DFT results

Task: estimate the r2SCAN+rVV10 result for the reaction Al* + 3 F* + 2 CO(g) → Al vacancy + AlF3(CO)2(g) at a top Al atom (originally bonded to 2 O and 2 F) on amorphous Al2O3 with 7.2 F per nm² (1.11 nm² cell) (remark: not checked against measurements; one patch of a glass that a learned potential made; the surface is metastable, as it has a lower form).
Answer: overall ΔE per removed atom 2.15 eV

Task: estimate the r2SCAN+rVV10 result for the reaction Hf* + 4 F* + 4 SiCl4(g) → Hf vacancy + HfCl4(g) + 4 SiFCl3(g) at a top Hf atom (originally bonded to 6 F) on amorphous HfF4 model (periodic surface cell, 1.39 nm² in area) (remark: this method missed its lab check on which materials etch; one site of one small amorphous model).
Answer: overall ΔE per removed atom 1.59 eV

Task: estimate the HSE06-D3(BJ)//r2SCAN+rVV10 result for the reaction Al* + 3 F* + 2 CH4(g) → Al vacancy + AlF(CH3)2(g) + 2 HF(g) at a top Al atom (originally bonded to 5 F) on (01-12) surface of α-AlF3 at its pentacoordinate site (periodic surface cell, 1.92 nm² in area) (remark: r2SCAN+rVV10 missed its lab check on which materials etch).
Answer: overall ΔE per removed atom 8.77 eV

Q: What does RPBE//r2SCAN+rVV10 give for the reaction Hf* + 4 F* + 2 CH3CN(g) → Hf vacancy + HfF4(CH3CN)2(g) at a top Hf atom (originally bonded to already come out onto the surface, 6.3 Å from its site, and has 6 F) on fluorinated monoclinic HfO2(-111), with 18.3 F per nm² (in a rebuilt form of the surface, 1.31 nm² cell) (remark: not checked against measurements; the surface has many rebuilt forms, and lower ones may exist; the surface is metastable, as it has a lower form)?
A: The overall ΔE per removed atom is 0.36 eV.

Task: estimate the r2SCAN+rVV10 result for the etch reaction ScF3(s) + 3 Hacac(g) → Sc(acac)3(g) + 3 HF(g) of ScF3(s) in Pm-3m.
Answer: overall ΔE per removed atom 2.48 eV

Q: What does RPBE//r2SCAN+rVV10 give for the reaction Ga* + 3 F* + 3 Sn(acac)2(g) → Ga vacancy + Ga(acac)3(g) + 3 SnF(acac)(g) at a top Ga atom (originally bonded to 5 F) on amorphous GaF3 (1.39 nm² cell) (remark: r2SCAN+rVV10 missed its lab check on which materials etch; one site of one small amorphous model)?
A: The overall ΔE per removed atom is -0.18 eV.

Q: What does RPBE//r2SCAN+rVV10 give for the etch reaction ZrF4(s) + 4 HCOOH(g) → Zr(HCOO)4(g) + 4 HF(g) of bulk ZrF4 in C2/c (remark: only r2SCAN+rVV10 has a lab check's verdict)?
A: The overall ΔE per removed atom is 2.22 eV.

Q: What does RPBE//r2SCAN+rVV10 give for the reaction Hf* + 4 F* + 3 SiBr4(g) → Hf vacancy + HfFBr3(g) + 3 SiFBr3(g) at a top Hf atom (originally bonded to already come out onto the surface, 6.3 Å from its site, and has 6 F) on fluorinated (-111) surface of monoclinic HfO2 with 18.3 F atoms per nm² (on a reconstructed surface, cell area 1.31 nm²) (remark: r2SCAN+rVV10 missed its lab check on which materials etch; the surface has many rebuilt forms, and lower ones may exist; the surface is metastable, as it has a lower form)?
A: The overall ΔE per removed atom is 0.36 eV.

Q: What does rev-vdW-DF2//r2SCAN+rVV10 give for the etch reaction CoCl2(s) + TMEDA(g) → CoCl2(TMEDA)(g) (TMEDA = tetramethylethylenediamine) of CoCl2(s) in R-3m (remark: only r2SCAN+rVV10 has a lab check's verdict)?
A: The overall ΔE per removed atom is -0.20 eV.

Q: What does RPBE//r2SCAN+rVV10 give for the reaction Sn* + 4 F* + SiCl4(g) → Sn vacancy + SnF3Cl(g) + SiFCl3(g) at a top Sn atom (originally bonded to 5 O and 1 F) on fluorinated rutile SnO2(110) (9.3 F/nm²) (periodic surface cell, 1.29 nm² in area) (remark: r2SCAN+rVV10 missed its lab check on which materials etch; sensitive to the slab's thickness)?
A: The overall ΔE per removed atom is 1.82 eV.

Q: What does r2SCAN+rVV10 give for the etch reaction LaF3(s) + CO(g) → LaF3(CO)(g) of bulk LaF3 in P-3c1?
A: The overall ΔE per removed atom is 4.25 eV.

Task: estimate the ωB97M-V//r2SCAN+rVV10 result for the reaction Ga* + 3 F* + 2 NH3(g) → Ga vacancy + GaF3(NH3)2(g) at a top Ga atom (originally bonded to 3 F and 2 O) on surface-fluorinated β-Ga2O3(010), 11.6 F nm⁻² (periodic surface cell, 1.37 nm² in area) (remark: not checked against measurements; the surface is metastable, as it has a lower form).
Answer: overall ΔE per removed atom 2.29 eV

Q: What does ωB97M-V//r2SCAN+rVV10 give for the etch reaction ZrF4(s) + NH3(g) → ZrF3(NH2)(g) + HF(g) of ZrF4(s) in C2/c (remark: only r2SCAN+rVV10 has a lab check's verdict)?
A: The overall ΔE per removed atom is 3.84 eV.

Q: What does r2SCAN+rVV10 give for the reaction La* + 3 Cl* + 3 Hhfac(g) → La vacancy + La(hfac)3(g) + 3 HCl(g) at a top La atom (originally bonded to 8 Cl) on LaCl3(10-10) slab (periodic surface cell, 1.96 nm² in area) (remark: this method missed its lab check on which materials etch)?
A: The overall ΔE per removed atom is 3.60 eV.

Task: estimate the rev-vdW-DF2//r2SCAN+rVV10 result for the reaction Zn* + 2 F* + CH4(g) → ZnF(CH3)(g) + HF(g) at the added Zn atom (originally bonded to 5 F) on ZnF2(110) with one added ZnF2 unit (1.65 nm² cell) (remark: r2SCAN+rVV10 missed its lab check on which materials etch).
Answer: overall ΔE per removed atom 2.34 eV

Task: estimate the RPBE//r2SCAN+rVV10 result for the reaction In* + 3 F* + 3 Al(CH3)3(g) → In vacancy + In(CH3)3(g) + 3 AlF(CH3)2(g) at a top In atom (originally bonded to 3 O and 3 F) on surface-fluorinated bixbyite In2O3(111) (F coverage: 3.4 atoms/nm²) (periodic surface cell, 1.78 nm² in area) (remark: r2SCAN+rVV10 missed its lab check on which materials etch).
Answer: overall ΔE per removed atom 0.33 eV

Task: estimate the HSE06-D3(BJ)//r2SCAN+rVV10 result for the reaction Y* + 3 F* + H2(g) → Y vacancy + YHF2(g) + HF(g) at a top Y atom (originally bonded to 8 F) on YF3(010) (1.66 nm² cell) (remark: r2SCAN+rVV10 missed its lab check on which materials etch).
Answer: overall ΔE per removed atom 8.21 eV

Q: What does rev-vdW-DF2//r2SCAN+rVV10 give for the reaction Mg* + 2 F* + HBr(g) → Mg vacancy + MgFBr(g) + HF(g) at a top Mg atom (originally bonded to 5 F) on MgF2(110) slab (periodic surface cell, 1.58 nm² in area) (remark: r2SCAN+rVV10 missed its lab check on which materials etch)?
A: The overall ΔE per removed atom is 5.20 eV.